DFT results

| Compound | Symmetry | Functional | Remark | E_mix (ref. Bi3GaS3Te3 and Bi3GaS3Se3, both Pm) [meV atom⁻¹] |
|---|---|---|---|---|
| monoclinic GaBi3S3Te2Se | Pm | HSE06 | doubtful: it includes the strain energy of another functional's geometry | -1.689 |
| Bi3GaS3TeSe2 | Pm | r²SCAN50 | doubtful: it includes the strain energy of another functional's geometry | 2.128 |